Computed values

At the r²SCAN level, Pt3Ag (Cmmm) shows a near-Fermi-level density of states (DOS, window half-width ≈ 0.4 eV) of 0.820 states/eV per atom and a largest normal-mode wavenumber at the simulation cell's Brillouin-zone center of 215.6 cm-1.

According to WC, PbRu₂Cr (R3̄m) has a near-Fermi-level density of states (DOS, window half-width ≈ 0.4 eV) of 0.514 states/eV per atom and a maximum site-projected spin moment of 2.432 Bohr magnetons.

According to GGA-PBEsol, Al₂Fe₃Mn (Cmmm) has a near-Fermi-level density of states (DOS, window half-width ≈ 0.4 eV) of 1.095 states/eV per atom, a spin polarisation in the vicinity of the Fermi level of 34.24 % and a maximum site-projected spin moment of 1.678 Bohr magnetons.

According to HSE, GaAl₃Mo₄Zr₄ (Amm2) (-2.4% biaxial strain in the (001) plane) has a near-Fermi-level density of states (DOS, window half-width ≈ 0.4 eV) of 0.414 states/eV per atom and an average in-plane normal stress (+ tensile, − compressive) of -7.414 GPa.